First-principles data

Q: What does PBEsol give for the (110) tetragonal Co1 Ga4 Sc5 surface (P4/mmm) (9.1 Å thick film)?
A: The near-Fermi-level density of states (DOS, window half-width ≈ 0.2 eV) is 0.674 states/eV per atom, the spin polarisation near the Fermi level is -0.82 % and the maximum local spin moment is 0.215 Bohr magnetons.

Q: What does r2SCAN give for a sheet of NbMo4SSe9 (Cm) (2 layers)?
A: The near-Fermi-level density of states (DOS, window half-width ≈ 0.2 eV) is 0.353 states/eV per atom.

Task: estimate the PBEsol result for the (110) surface of MgAuIn (F-43m) (6.8 Å film).
Answer: near-Fermi-level density of states (DOS, window half-width ≈ 0.2 eV) 0.552 states/eV per atom

Q: What does BLYP give for La2AgCu (Pmn21)?
A: The near-Fermi-level density of states (DOS, window half-width ≈ 0.2 eV) is 0.803 states/eV per atom.

Q: What does PBEsol give for the (11-20) monoclinic Au1 Pd2 Pt1 surface (C2/m) (6.9 Å thick film)?
A: The near-Fermi-level density of states (DOS, window half-width ≈ 0.2 eV) is 1.536 states/eV per atom.

Task: estimate the r2SCAN result for a film, in (110) orientation, of Ga1 O1 Sc3 (film thickness ~13 Å, plane indexed on the ordered lattice, Bi replacing the outermost Sc atoms).
Answer: near-Fermi-level density of states (DOS, window half-width ≈ 0.2 eV) 0.397 states/eV per atom

Task: estimate the PBEsol result for the (11-20) surface of Au2SbTe (R-3m) (6.1 Å film).
Answer: near-Fermi-level density of states (DOS, window half-width ≈ 0.2 eV) 0.426 states/eV per atom

Q: What does mBEEF give for tetragonal In1 Sb1 Sn2 (I-42d)?
A: The near-Fermi-level density of states (DOS, window half-width ≈ 0.2 eV) is 0.041 states/eV per atom.